Calculated properties

According to PET-OMat-S (machine-learned potential), the point defect As_Sb (site 4 of 6) in In2GaAl3Sb6 (Pm) (1 in 24) has a ΔE_sub of -0.4 eV. At the DFT (PBEsol) level, Ta4CrMo5C4N6 (P3m1) (far pair) (remark: doubtful: the cells may differ in a second way, such as a distortion that only some of them made, so their differences needn't come from the stated change) shows a pair interaction energy (negative = attractive) of 0.207 eV. According to HSE06 hybrid DFT, Sc2Al3Ge2 (100) (C2/m) (4.8 Å film) has a calculated energy band gap of 0.0 eV. At the HSE06 hybrid DFT level, Mg4YAg (001) (Pmma) (7.6 Å film) shows a calculated energy band gap of 0.0 eV. According to optB88-vdW, the (110) surface of Ti2MoAu (Fm-3m) (4.5 Å film) has a mean density of states in a window of roughly ±0.2 eV centred on E_F of 1.091 states/eV per atom. At the PET-OMat-S (machine-learned potential) level, a neutral Te vacancy (site 3 of 6) in WMo3S2Te6 (Cm) (24-atom cell, from the pure elements) (remark: doubtful: it includes the strain energy of another functional's geometry) shows a defect formation enthalpy ΔH_f of 2.6 eV. At the r2SCAN+D3(BJ)-ATM level, Zr2N2O (010) (C2/m) (8.5 Å film) shows an ionisation energy of 4.7 eV. According to OFR2, a 2D form of ordered NiSe0.5S1.5 has an ionisation energy of 5.4 eV. According to r2SCAN meta-GGA, ordered FeSi1.75Ge0.25 (Imm2) has a reciprocal of the direction-averaged inverse hole effective mass of 0.284 m_e, a modulus of rigidity (Hill average) of 78.16 GPa, an aggregate Young's modulus Y (VRH) of 198.8 GPa, an enthalpy of mixing ΔH_mix from the P42/mnm end members FeGe2 and FeSi2 of 7.596 meV atom⁻¹, a ν_H of 0.272 and a longitudinal acoustic velocity (polycrystalline average) of 7.346 km s⁻¹. According to r2SCAN meta-GGA, Cs2CeI6 (P-3m1) has a formation energy per atom of -1.7 eV per atom. At the r2SCAN meta-GGA level, the point defect Si_O in tausonite (SrTiO3) (1 in 24) shows a ΔE_sub of 11.8 eV. According to HSE12, Bi substituting for Si (5-fold site) in CaCu4Si3 (P4/mmm) (1 in 12) has a mean density of states in a window of roughly ±0.4 eV centred on E_F of 0.247 states/eV per atom. At the r2SCAN meta-GGA level, the point defect Ru_Si in orthorhombic SiS2 (Ibam) (1 in 16) (remark: doubtful: it includes the strain energy of another functional's geometry) shows a ΔE_sub of 2.9 eV. According to r2SCAN meta-GGA, the point defect Co_Ru in Ba3SrRu2O9 (P-3m1) (1 in 6) has a mean density of states in a window of roughly ±0.4 eV centred on E_F of 0.333 states/eV per atom, an electron spin polarization in an energy window around E_F of 71.26 %, a total spin moment m_s of the cell of 19 Bohr magnetons and a highest spin moment of any atom of 3.162 Bohr magnetons. At the r2SCAN meta-GGA level, Fe2Co (11-20) (P-6m2) (3.6 Å film) shows a mean density of states in a window of roughly ±0.2 eV centred on E_F of 0.669 states/eV per atom, an electron spin polarization in an energy window around E_F of -60.14 % and a highest spin moment of any atom of 3.234 Bohr magnetons. According to HISS, Ni3Ge4 (001) (C2/m) (9.3 Å film) has a work function of 4.6 eV. According to r2SCAN meta-GGA, the point defect Pd_Al (6-fold site) in δ-Al3Ni2 (P-3m1) (1 in 18) has a ΔE_sub of 1.7 eV. According to HSE06 hybrid DFT, CsRb2Au3Sb2 (R-3m) has a C44 of 9.66 GPa, a ν_H of 0.300, a longitudinal acoustic velocity (polycrystalline average) of 2.002 km s⁻¹, a v_t (polycrystal) of 1.069 km s⁻¹ and a Debye temperature from elastic constants of 108.3 K. According to PBEsol+SOC, CuNb2O6 (P-1) (remark: not the ground state) has a magnetic moment of 0.1 Bohr magnetons per atom. At the r2SCAN meta-GGA level, the (0001) surface of CoNi2Al2 (R-3m) (9.7 Å film) shows an avg. NN distance r_NN of 2.434 Å, an extent of the slab's atomic coordinates along the surface normal of 7.686 Å and a closest atom–atom distance of 2.422 Å. According to SevenNet-0 (machine-learned potential), the point defect Rh_Nb^× in Nb8RhCo2Sb4 (I-42m) (30-atom cell, from the pure elements) has a defect formation enthalpy ΔH_f of -0.1 eV. According to r2SCAN meta-GGA, the point defect V_In^× (next to 2 P and 2 Sb) in In6NPSb4 (Pmm2) (24-atom cell) has a mean density of states in a window of roughly ±0.4 eV centred on E_F of 0.390 states/eV per atom. At the HSE06 hybrid DFT level, the point defect Ge_N in CdCN2 (R-3m) (12.5% Ge) (remark: doubtful: the cells may be in different spin or electronic states, so their differences needn't come from the stated change) shows a calculated widest DOS gap near the Fermi level E_F of 1.433 eV and a calculated gap between the highest occupied and lowest unoccupied levels of 0.000 eV. At the DFT (PBEsol) level, CdGa4P4Se (Cm) shows an average electron effective mass of 0.10 m_e. At the PET-OMat-S (machine-learned potential) level, a neutral Ca interstitial in CaZn4Si3 (P4/mmm) (32-atom cell, from the pure elements) shows a defect formation enthalpy ΔH_f of 0.6 eV. At the optB88-vdW level, Mg substituting for Ag in AgTaS3 (Cmcm) (1 in 6) (remark: doubtful: it includes the strain energy of another functional's geometry) shows a ΔE_sub of -1.6 eV. At the HSE12s level, a (001) film of NbGe (about 10 Å thick) shows a work function of 4.1 eV. According to DFT (PBEsol), the point defect Vac_Mg^× in MgV2Ga4 (I4/mmm) (28-atom cell) has a mean density of states in a window of roughly ±0.4 eV centred on E_F of 0.595 states/eV per atom. According to DFT (PBEsol), the point defect V_Si^× in ScFeSi (P4/nmm) (24-atom cell, from the pure elements) has a defect formation enthalpy ΔH_f of 4.0 eV. According to DFT-LDA, Ag3Cu2Al2 (11-20) (R3m) (4.2 Å film) has a work function of 4.7 eV. At the PET-OMat-S (machine-learned potential) level, Ni2Al5 (001) (C2/c) (6.6 Å film) shows a surface energy per unit area of 1.4 J/m². According to SCAN, a neutral Sb interstitial in In2Ga6As3Sb5 (Fmm2) (32-atom cell, from the pure elements) (remark: doubtful: it includes the strain energy of another functional's geometry) has a defect formation enthalpy ΔH_f of 3.1 eV.